Q: What does DFT-r2SCAN give for a neutral missing indium atom (VIn) (site 2 of 5) in monoclinic In5Al3As8 [No. 8] (simulation box of 32 atoms)?
A: The net spin moment of the cell is 1.09 μB and the largest spin moment on one atom is 0.381 μB.